Simulation summary

r2SCAN+D3(BJ) run on AgO (C2/m, monoclinic) finished: electronic density of states near the Fermi level (within about 0.4 eV) = 0.379 states/eV per atom
N12 run on Zr2Hf2C2SeS (P3m1, trigonal), 2/2 superlattice finished: electronic density of states near the Fermi level (within about 0.4 eV) = 0.193 states/eV per atom
HISS run on RhNiCs2S4 (P2/m, monoclinic), 3/3 superlattice finished: electronic density of states near the Fermi level (within about 0.4 eV) = 0.177 states/eV per atom, spin polarization near the Fermi level = 96.81 %, largest local spin magnetic moment μ_spin = 1.457 Bohr magnetons
r2SCAN run on Ni2SrGe (Pmmn, orthorhombic) (remark: doubtful: the average over energy may be far from the value at the Fermi level itself, and can even change the other way) finished: electronic density of states near the Fermi level (within about 0.4 eV) = 0.475 states/eV per atom
LDA run on Cr2As (Fm-3m) (remark: not the ground state) finished: electronic density of states near the Fermi level (within about 0.4 eV) = 1.315 states/eV per atom, spin polarization near the Fermi level = 45.41 %, largest local spin magnetic moment μ_spin = 1.722 Bohr magnetons, magnetocrystalline anisotropy K per atom (K > 0 for an easy axis) = 0.000 meV/atom, MAE per unit volume (positive for easy-axis anisotropy) = 0.000 MJ/m³, orbital part of the moment on the most strongly magnetic element = 0.000 Bohr magnetons; vs experiment: Cr2As (Cu2Sb type, P4/nmm): ordered moment 1.34 μB (for Cr, M(II) site)
SCAN run on Sn4Pd (Ccce, orthorhombic) finished: electronic density of states near the Fermi level (within about 0.4 eV) = 0.362 states/eV per atom
r2SCAN run on ZnCo4Hf (F-43m, cubic) finished: electronic density of states near the Fermi level (within about 0.4 eV) = 0.890 states/eV per atom, spin polarization near the Fermi level = -51.89 %, largest local spin magnetic moment μ_spin = 1.653 Bohr magnetons
r2SCAN run on RuNb3 (Cmcm, orthorhombic) finished: electronic density of states near the Fermi level (within about 0.4 eV) = 0.597 states/eV per atom
HSE06 run on ordered Ti3Te0.5S0.5 (Amm2, orthorhombic), 1/1 superlattice finished: electronic density of states near the Fermi level (within about 0.4 eV) = 0.525 states/eV per atom
PBEsol run on Cu4Mg2CaSr (P4/mmm, tetragonal), 2/2 superlattice finished: electronic density of states near the Fermi level (within about 0.4 eV) = 0.430 states/eV per atom
HSE06 run on CuNiSrSi (P63mc, hexagonal) finished: electronic density of states near the Fermi level (within about 0.4 eV) = 0.341 states/eV per atom
r2SCAN run on BaSrAu3Al4As (P-4m2), 2 + 2 superlattice finished: electronic density of states near the Fermi level (within about 0.4 eV) = 0.450 states/eV per atom